* Nb3CO2 (space group P-3m1), on the lattice of Nb3CN2: DFT (PBEsol) mean nearest-neighbour distance 2.155 Å, average distance from the O site to its 6 nearest neighbors 2.213 Å
* CdPTe3 (space group R-3), +1.8% shear strain between [1-100] and [11-20]: rev-vdW-DF2 mean nearest-neighbour distance 2.542 Å, shortest Te–neighbor distance in the first coordination shell 2.480 Å, largest Te–ligand distance in the first coordination shell 2.488 Å
* ordered In0.25Ga0.75Sb (space group Pm), -4.5% uniaxial strain along [001], other dimensions held: DFT (PBE) mean nearest-neighbour distance 2.661 Å, shortest Sb–neighbor distance in the first coordination shell 2.614 Å, largest Sb–ligand distance in the first coordination shell 2.824 Å
* ordered Zr0.5Ti0.5SnS4, two-dimensional structure, +3% biaxial strain in its plane: DFT (PBEsol) mean nearest-neighbour distance 2.475 Å, out-of-plane distance between the outermost atoms 2.834 Å, shortest Ti–neighbor distance in the first coordination shell 2.372 Å, largest Ti–ligand distance in the first coordination shell 2.607 Å
* FePS3 (space group C2/m), +2.25% biaxial strain in the (001) plane, other dimensions held: rVV10 mean nearest-neighbour distance 2.170 Å, shortest Fe–neighbor distance in the first coordination shell 2.553 Å, largest Fe–ligand distance in the first coordination shell 2.582 Å
* Fe2Co3Ni3 (space group P4mm), +3% biaxial strain in the (001) plane, other dimensions held: DFT (PBEsol) mean nearest-neighbour distance 2.489 Å, shortest Ni–neighbor distance in the first coordination shell 2.496 Å, largest Ni–ligand distance in the first coordination shell 2.540 Å
* rock-salt ZnO, +4.5% shear strain between [110] and [001]: DFT (PBE) mean nearest-neighbour distance 2.169 Å, shortest O–neighbor distance in the first coordination shell 2.169 Å, largest O–ligand distance in the first coordination shell 2.170 Å
* ordered Sn0.25Si0.75 (space group Fmm2), +1.8% shear strain between [100] and [001]: DFT (PBEsol) mean nearest-neighbour distance 2.413 Å, shortest Sn–neighbor distance in the first coordination shell 2.542 Å, largest Sn–ligand distance in the first coordination shell 2.619 Å
* TiMo3C4 (space group C2/m), +1% biaxial strain in the (001) plane, other dimensions held: DFT (PBEsol) mean nearest-neighbour distance 2.145 Å, shortest Mo–neighbor distance in the first coordination shell 2.127 Å, largest Mo–ligand distance in the first coordination shell 2.211 Å
* In3O4Cl (space group P4/mmm), on the lattice of Y3O4Cl: DFT (PBEsol) mean nearest-neighbour distance 2.305 Å, mean first-shell distance at the In site 2.218 Å
* YBa2Cu3O7 (space group Pmmm), +2% uniaxial strain along [100], other dimensions held: DFT (PBEsol) mean nearest-neighbour distance 2.091 Å, shortest Ba–neighbor distance in the first coordination shell 2.752 Å, largest Ba–ligand distance in the first coordination shell 2.984 Å
* CsSrCl3 (space group Cm), +1.5% uniaxial strain along [100], other dimensions held: DFT (PBEsol) mean nearest-neighbour distance 2.984 Å, shortest Cs–neighbor distance in the first coordination shell 3.644 Å